Computed values

With rVV10, we obtain for Rh3CoTe4Br4 in R3m an elastic stiffness c33 of 39.23 GPa, an elastic stiffness c44 of 7.86 GPa, a maximum phonon frequency at Γ (simulation cell) of 239.5 cm⁻¹, an excess enthalpy over a mechanical mixture of R3m CoTeBr and R3m RhTeBr of 4.332 meV atom⁻¹ and a Poisson's ratio (Voigt–Reuss–Hill average) of 0.309.

With PBEsol, we obtain for GaAgAu2Sc4 in R-3m an elastic stiffness c33 of 180.2 GPa, an elastic stiffness c44 of 32.43 GPa, a Poisson's ratio (Voigt–Reuss–Hill average) of 0.339, an aggregate compressional wave velocity V_P of 4.310 km/s, a polycrystalline shear wave velocity of 2.129 km/s and a Θ_D (elastic) of 267.2 K.

With PBEsol, we obtain for PdCoZr4 in P4/mcc an elastic stiffness c33 of 187.6 GPa, an elastic stiffness c44 of 23.93 GPa, a Poisson's ratio (Voigt–Reuss–Hill average) of 0.413, an aggregate compressional wave velocity V_P of 4.563 km/s, a polycrystalline shear wave velocity of 1.756 km/s and a Θ_D (elastic) of 223.9 K.

Calculations on Cu5Sc in P6/mmm with HSE06 yield an elastic stiffness c33 of 204.2 GPa, an elastic stiffness c44 of 36.51 GPa and a Poisson's ratio (Voigt–Reuss–Hill average) of 0.318.